Computed values

## CdZn2S2Te (P3m1), (11-20) surface, 10.2 Å film
DFT-PBEsol results
CBM depth below vacuum: 4.01 eV

## SrTiF6 (R-3m), (11-20) surface, 7.2 Å film
DFT (r2SCAN) results
surface formation energy: 0.16 J/m^2

## Ca3Zn (Cmcm), neutral B interstitial, 24-atom cell
TM results
density of states within about 0.4 eV of the Fermi energy: 0.973 states/eV per atom

## ZrSeTe (C2/m, monoclinic)
r2SCAN+D3(BJ) results
mean atomic volume: 28.5 Å3/atom

## Ba3Zn2P4 (C2/m), (010) surface, 6.5 Å film
DFT (r2SCAN) results
average nearest-neighbor distance ⟨dNN⟩: 2.568 angstrom
z_max − z_min of the slab's atomic positions: 4.591 angstrom
shortest interatomic distance d_min: 2.094 angstrom

## Ca8BiSbTe4Br2 (C222, orthorhombic)
sX-LDA results
remark: doubtful: it includes the strain energy of another functional's geometry
mixing energy relative to Ca4BiTe2Br and Ca4SbTe2Br in the Cccm structure: 0.087 meV atom⁻¹

## NiCu5In2 (P4/mmm), neutral In vacancy (next to 12 Cu), 32-atom cell
DFT-PBEsol results
density of states within about 0.4 eV of the Fermi energy: 0.402 states/eV per atom

## Pd2Au (C2/c, monoclinic), (001) surface, 9.2 Å thick film
PET-MAD-S 1.6 (machine-learned potential) results
surface formation energy: 1.23 J/m^2

## Ti3C2Si (P63/mmc), Mg substituting for Si, 1 in 8
DFT-PBEsol results
substitution energy: 1.65 eV

## HfNb5C4 (P-1, triclinic), neutral Hf on the Nb site (site 1 of 3), 30-atom supercell
DFT (r2SCAN) results
average nearest-neighbor outward relaxation at the defect site: 0.031 angstrom
largest atomic shift in the host crystal: 0.032 angstrom

## CdHg2Zn2Se5 (Imm2), (010) surface, 4.2 Å film
HISS results
CBM depth below vacuum: 3.65 eV

## Hg2Zn2S3Te (P3m1), (11-20) surface, 10.1 Å film
HISS results
computed smallest direct gap: 1.721 eV

## ordered MgS0.2Te0.2Se0.6 (Cm, monoclinic)
DFT-PBEsol results
mean atomic volume: 26.6 Å3/atom

## NiCu5Al4 (Cm, monoclinic), (010) surface, 4.1 Å thick film
hybrid DFT (HSE06) results
computed VBM–CBM gap: 0.00 eV

## BSe (boron monoselenide) (R3m, rhombohedral), two-dimensional (2D) nanosheet, 2-layer stack
rVV10 results
electron effective mass m*: 0.33 m0

## Mg2PdSn2 (I41/amd, tetragonal), (101) surface, 9.1 Å thick film
sX-LDA results
remark: doubtful: it includes the strain energy of another functional's geometry
surface formation energy: 0.67 J/m^2